Calculated properties

With rev-vdW-DF2, we obtain for the band of the bend of OH bonded to Hf and Si (the lower in wavenumber of 2 such; one mode per cell) at the reacting site before the step Hf-O-H* + HfCl4 → Hf-O-HfCl3* + HCl (earlier: HfCl4 binds at O-H and loses Cl as HCl, then H2O replaces the grafted group's Cl with OH, releasing HCl (three times)) on α-cristobalite SiO2(101) with 4.9 single silanols per nm² (1.6 nm² cell) (remark: such values missed their lab check in r2SCAN+rVV10; less sure, as it couples to atoms that were held) a harmonic vibrational wavenumber ν̃ of 498 1/cm. With r²SCAN, we obtain for the O_Ge defect in diamond-cubic Ge (at the measured lattice, charge 0, C2v symmetry, local vibrational mode: the 2nd highest of 2) (remark: a nearby empty level may soften the modes too much; less sure, as it changed much in a smaller cell) an ω_harm of 312 1/cm and a harmonic frequency ω with the defect oxygen atom labeled as ¹⁸O instead of ¹⁶O of 306 1/cm. With r2SCAN+rVV10, we obtain for a loss peak (mostly the N-H stretch of weakly hydrogen-bonded NH bonded to two Si) in the infrared difference spectrum (after less before, reacting groups only, field normal to the surface, 20 cm-1 line width) of the step N-H* + Hf(OMe)4 → N-Hf(OMe)3* + MeOH on β-phase Si3N4 (0001) surface with areal densities of 6.0 NH2/nm² and 6.0 NH/nm² (slab model with a cell area of 1.5 nm²) (remark: such values missed their lab check in r2SCAN+rVV10; the product may have lower forms) a harmonic vibrational wavenumber ν̃ of 3392 1/cm. Calculations on the band of the Si-H stretch of SiH bonded to three Si (2 modes per cell) at the reacting site after the step Cl* + H* → HCl(g) (at two bonded surface atoms (Ge-Cl and Ge-H)) on otherwise hydrogen-terminated Si(110) surface (slab model with a cell area of 1.3 nm²) with PBEsol (remark: the product may have lower forms) yield a harmonic vibrational frequency (intensity-weighted average) of 2078 1/cm. With r2SCAN+rVV10, we obtain for the band of the antisymmetric deformation of CH3 bonded to N (the higher in wavenumber of 2 such; 2 modes per cell) at the reacting site after the step SiMe3(NMe2) → SiMe3* + NMe2* on bare AlN(10-10) (slab model with a cell area of 0.9 nm²) (remark: the product may have lower forms) a harmonic vibrational frequency (intensity-weighted average) of 1493 1/cm and a harmonic freq. (deuterated, H → D) of 1076 1/cm. Calculations on gaseous CoHF2 (name: difluorohydridocobalt) with ωB97X-D3(BJ) yield a harmonic frequency ω_1 (of 6 modes, lowest first) of 193 1/cm, a harmonic frequency ω_2 (of 6 modes, lowest first) of 212 1/cm, a harmonic frequency ω_3 (of 6 modes, lowest first) of 619 1/cm, a harmonic frequency ω_4 (of 6 modes, lowest first) of 658 1/cm, a harmonic frequency ω_5 (of 6 modes, lowest first) of 795 1/cm and a harmonic frequency ω_6 (of 6 modes, lowest first) of 2011 1/cm. Calculations on a nearest-neighbor As_Te–H_i pair in sphalerite-type CdTe (charge 0, C3v symmetry, local vibrational mode: the 3rd highest of 3, mostly of atoms other than the defect's H, 2-fold degenerate) with HSE06 at r2SCAN's lattice yield a harmonic mode frequency ω (64-site supercell, Brillouin zone sampled at one point) of 200 1/cm. Calculations on the H_i defect in monoclinic HfO2 (charge -1, C1 symmetry, local vibrational mode: the 2nd highest of 3) with RPBE at r2SCAN's lattice yield an ω_harm of 1374 1/cm. With PBEsol at r2SCAN's lattice, we obtain for a nearest-neighbor Hf_Al–H_i pair in alpha-Al2O3 (charge 0, C3 symmetry, local vibrational mode: the highest of 2, mainly a stretch of Hf-H) an ω_harm of 2303 1/cm. Calculations on the band of the bend of SiH bonded to three Ge (one mode per cell) on H-terminated Si0.5Ge0.5(100)-(2×1) (one H per dimer atom) (slab model with a cell area of 1.2 nm²) with PBEsol (remark: one random arrangement of the alloy) yield a harmonic vibrational wavenumber ν̃ of 571 1/cm. With HSE06 at r2SCAN's lattice, we obtain for a nearest-neighbor O_F–H_i pair in fluorite CaF2 (charge 0, C3v symmetry, local vibrational mode: the 2nd highest of 2, a bend or wag of H across its bond to O, 2-fold degenerate) an ω_harm of 797 1/cm. Calculations on the band of the Si-O stretch of OH bonded to Si (mixed with the motion of the slab's own bonds; 2 modes per cell) at the reacting site before the step O-H* + SiMe3(NMe2) → O-SiMe3* + HNMe2 on 4H-SiC(0001) with 1 ML of OH atop the surface Si atoms (slab model with a cell area of 1.0 nm²) with r2SCAN+rVV10 (remark: an idealized termination) yield a harmonic vibrational frequency (intensity-weighted average) of 869 1/cm and a harmonic freq. (deuterated, H → D) of 868 1/cm.